DFT results

Hf6VAs2 in P-62m, (10-10) surface, 19.1 Å film; HSE06; D(E) averaged from about 0.2 eV below to about 0.2 eV above EF 0.528 states/eV per atom
palladium monotelluride in No. 160, (11-20) face, thickness t = 22.1 Å; vdW-DF-cx; D(E) averaged from about 0.2 eV below to about 0.2 eV above EF 0.427 states/eV per atom
Pd8GaTe2 in P-1, (001) surface, 12.7 Å film; EV93; D(E) averaged from about 0.2 eV below to about 0.2 eV above EF 0.457 states/eV per atom
BaHfAs2 in No. 194, (11-20) face, thickness t = 6.0 Å; PBEsol; D(E) averaged from about 0.2 eV below to about 0.2 eV above EF 0.561 states/eV per atom
Ca2Pd2In3, thin film exposing the (110) face, thickness t ≈ 8 Å (ordered-cell indices); BEEF-vdW; D(E) averaged from about 0.2 eV below to about 0.2 eV above EF 0.527 states/eV per atom
Hf5ZrCo4 in P4/mmm, (110) surface, 8.9 Å film; PBEsol; D(E) averaged from about 0.2 eV below to about 0.2 eV above EF 0.849 states/eV per atom; maximum local spin moment 0.000 Bohr magnetons
PdCu4 in No. 12, (010) face, thickness t = 7.3 Å; LDA; D(E) averaged from about 0.2 eV below to about 0.2 eV above EF 0.331 states/eV per atom
La3FeC3 in No. 63, (001) face, thickness t = 13.6 Å; HSE12s; D(E) averaged from about 0.2 eV below to about 0.2 eV above EF 0.311 states/eV per atom; spin polarization ratio near the Fermi energy 22.32 %; maximum local spin moment 2.260 Bohr magnetons
Ti2Ge in No. 139, (001) face, thickness t = 7.1 Å; r2SCAN+SOC; D(E) averaged from about 0.2 eV below to about 0.2 eV above EF 1.349 states/eV per atom
PdNiSn in P21/m, (010) surface, 9.4 Å film; HSE06; D(E) averaged from about 0.2 eV below to about 0.2 eV above EF 0.387 states/eV per atom
RhPdAs in No. 129, (100) face, thickness t = 9.6 Å; HISS; D(E) averaged from about 0.2 eV below to about 0.2 eV above EF 0.283 states/eV per atom
Nb8Fe in Fmmm, (010) surface, 9.7 Å film; HISS; D(E) averaged from about 0.2 eV below to about 0.2 eV above EF 0.733 states/eV per atom